Computed values

Ni5Pd4 (I4/mmm, No. 139), neutral Pd vacancy defect, 27-atom cell, Ni-rich / HSE06 (remark: doubtful: it includes the strain energy of another functional's geometry) / E_form: -0.46 eV
In2Sb2S3Te3 (R3m, No. 160) / rVV10 / elastic stiffness c33: 42.83 GPa / elastic stiffness c44: 8.11 GPa / isotropic Poisson ratio (VRH): 0.370
Ag5ZrSc4 (110) surface (P4/mmm, No. 123), 4.7 Å film / HSE06 / calculated band gap: 0.00 eV
Bi2S2Te (R3m, No. 160), sheet, 1 layer / rev-vdW-DF2 / formation energy from the elements: -0.33 eV/atom